First-principles data

a regular arsenic-arsenic bond near the interface of Al$_{2}$O$_{3}$ with the arsenic-terminated (001) face of GaAs (1.5 Å into the GaAs from interface 2, the lower As-terminated (001) face of GaAs against Al2O3, at a site bonded to 1 Al + 1 As + 2 Ga) was studied in HSE (remark: one site in one model; a charge may be bound only by the small cell; this method missed its lab check), where its isotropic As-75 hyperfine coupling constant of the atom with the largest spin density, charge state -1 equals 593.0 MHz.
As replacing Al near the interface between an Al$_{2}$O$_{3}$ overlayer and cation-terminated In$_{0.5}$Ga$_{0.5}$As(001) (5.8 Å into the amorphous Al2O3 from interface 1, the upper cation-terminated (001) face of In0.5Ga0.5As against Al2O3, at a site bonded to 5 O) was studied in HSE (remark: one site in one model; this method missed its lab check), where its isotropic As-75 hyperfine coupling constant of the atom with the largest spin density, charge state +1 equals 5183.8 MHz.
Within HSE, an In vacancy near the HfO$_{2}$/InAs(001) interface with In termination (0.2 Å into the InAs from interface 2, the lower cation-terminated (001) face of InAs against HfO2, at a site bonded to 2 As + 3 O) (remark: one site in one model; the defect moves or rebonds away from this site; this method missed its lab check) is found to have an isotropic As-75 hyperfine coupling constant of the atom with the largest spin density, charge state -2 of 994.6 MHz.